First-principles data

crystal & symmetry & theory & remark & calculated bandgap [eV] \\
\hline
Cu1 Hf1 S4 Ti1 & Imma, no. 74 & hybrid DFT (HSE06) & - & 0.50 \\
Ce3 K3 Pa1 Se8 & R$\bar{3}$m, no. 166 & r2SCAN+rVV10 & - & 0.69 \\
C9H9N3O6 & P-1 & hybrid DFT (HSE06) & - & 3.42 \\
Hf1 N6 U3 Zr2 & C2/m, no. 12 & hybrid DFT (HSE06) & - & 0.00 \\
Cr4 F11 O1 & P1, no. 1 & hybrid DFT (HSE06) & - & 2.72 \\
La2MgRhO6 & P-1 & DFT (r2SCAN) & - & 0.00 \\
TbAuAl & Pnma & DFT (r2SCAN) & 4f levels left out & 0.00 \\
BaPd2SnS4 & C2 & hybrid DFT (HSE06) & - & 1.16 \\